Simulation summary

According to DFT (r2SCAN), a (10-11)-oriented ScCrN2 surface (space group R-3m) (outermost layer a half layer of Sc, subsurface N) has an outer atoms move out from slab middle (Sc) of -0.07 Å.
At the r²SCAN+rVV10 level, a (100)-oriented PtGeSeS2 surface (space group C2/m) (outermost layer S, subsurface PtS, from the bulk band edges) shows an ionization potential of 5.84 eV.
At the r²SCAN+rVV10 level, a self-trapped electron in Al4SbAs3 (space group P-43m) (remark: no self-trapped carrier was found) shows a trapping energy of 0.00 eV.
According to hybrid DFT (HSE06), chlorine at an interstitial site (Cl_i) in B-Ta2O5 (space group C2/c) has a transition level above valence band (+1/-1) of 2.77 eV and a transition level below conduction band (+1/-1) of 1.93 eV.